First-principles data

1. the second transition state in the aqueous cleavage of the Si-O bond of SiF-O at a corner of the cage Si4O6, whose other corners bear H (a cluster model of SiO2) by water (helped by H3PO4), 3 further explicit waters, etchant at 1 mol/L, associative path; at this point: 2 H transfers: ωB97M-V/SMD//B3LYP-D4 bond order (Wiberg) of the Si–O linkage to the departing fragment 0.60, charge of the central Si in Knizia's intrinsic atomic orbital scheme 1.92 e, leaving-oxygen IAO charge -1.00 e
2. INT3 species formed when water cleaves the Si-O bond of the SiO2 cluster model SiF3-OSi(OH)3 in aqueous solution, 4 further explicit waters, in pure water, associative path; at this point: adduct: ωB97M-V/SMD//B3LYP-D4 bond order (Wiberg) of the Si–O linkage to the departing fragment 0.39, charge of the central Si in Knizia's intrinsic atomic orbital scheme 2.03 e, leaving-oxygen IAO charge -0.88 e
3. second transition state in the aqueous cleavage of the Si-O bond of Si(OH)3-OC2H5 (a cluster model of deposited SiO2) by H3PO4, 3 further explicit waters, etchant at 1 mol/L, associative path; at this point: Si-O breaks: ωB97M-V/SMD//B3LYP-D4 bond order (Wiberg) of the Si–O linkage to the departing fragment 0.22, charge of the central Si in Knizia's intrinsic atomic orbital scheme 1.91 e, leaving-oxygen IAO charge -0.59 e
4. the second transition state in the aqueous cleavage of the Si-O bond of SiH(CH3)2-OSiH3 (a cluster model of a silylated oxide or low-k film) by F⁻, 3 further explicit waters, etchant at 1 mol/L, associative path; at this point: Si-O breaks: ωB97M-V/SMD//B3LYP-D4 bond order (Wiberg) of the Si–O linkage to the departing fragment 0.07, charge of the central Si in Knizia's intrinsic atomic orbital scheme 1.45 e, leaving-oxygen IAO charge -1.05 e
5. first transition state in the aqueous cleavage of the Si-O bond of Si(CH=CH2)(CH3)2-OSiH3 (a cluster model of a silylated oxide or low-k film) by HF2⁻, 3 further explicit waters, etchant at 1 mol/L, associative path; at this point: Si-F forms and 2 H transfers: ωB97M-V/SMD//B3LYP-D4 bond order (Wiberg) of the Si–O linkage to the departing fragment 0.54, charge of the central Si in Knizia's intrinsic atomic orbital scheme 1.52 e, leaving-oxygen IAO charge -1.01 e, forming-bond Si–F Wiberg index 0.21
6. first transition state in the aqueous cleavage of the Si-O bond of Si(CH2OH)(OH)2-OSiH3 (a cluster model of a low-k film or a silane's monolayer) by HF2⁻, 3 further explicit waters, etchant at 1 mol/L, associative path; at this point: Si-F forms: ωB97M-V/SMD//B3LYP-D4 bond order (Wiberg) of the Si–O linkage to the departing fragment 0.63, charge of the central Si in Knizia's intrinsic atomic orbital scheme 1.79 e, leaving-oxygen IAO charge -1.03 e, forming-bond Si–F Wiberg index 0.23
7. second transition state for Si–O bond cleavage in SiF3-OSiH3 (SiO2 cluster model) by H3PO4 in aqueous solution, no further explicit waters, etchant at 1 mol/L, associative path; at this point: H transfer: ωB97M-V/SMD//B3LYP-D4 bond order (Wiberg) of the Si–O linkage to the departing fragment 0.49, charge of the central Si in Knizia's intrinsic atomic orbital scheme 2.04 e, leaving-oxygen IAO charge -0.92 e
8. first transition state in the aqueous cleavage of the Si-O bond of Si(OSiH3)3-OSiH3 (a cluster model of SiO2) by two HF, 3 further explicit waters, etchant at 1 mol/L, its parts already together, associative path; at this point: Si-F forms and H transfer: ωB97M-V/SMD//B3LYP-D4 bond order (Wiberg) of the Si–O linkage to the departing fragment 0.59, charge of the central Si in Knizia's intrinsic atomic orbital scheme 1.89 e, leaving-oxygen IAO charge -1.00 e, forming-bond Si–F Wiberg index 0.23
9. intermediate in the aqueous cleavage of the Si-O bond of Si(CH3)(OH)2-OSiH3 (a cluster model of a low-k organosilicate) by water, no further explicit waters, etchant at 1 mol/L, associative path; at this point: adduct: ωB97M-V/SMD//B3LYP-D4 bond order (Wiberg) of the Si–O linkage to the departing fragment 0.56, charge of the central Si in Knizia's intrinsic atomic orbital scheme 1.80 e, leaving-oxygen IAO charge -1.04 e
10. second transition state in the aqueous cleavage of the Si-O bond of Si(OH)3-OGa(OH)2(H2O) (a cluster model of a silicate of Ga) by water (helped by H3PO4), 3 further explicit waters, etchant at 1 mol/L, associative path; at this point: Si-O breaks: ωB97M-V/SMD//B3LYP-D4 bond order (Wiberg) of the Si–O linkage to the departing fragment 0.21, charge of the central Si in Knizia's intrinsic atomic orbital scheme 1.91 e, leaving-oxygen IAO charge -0.86 e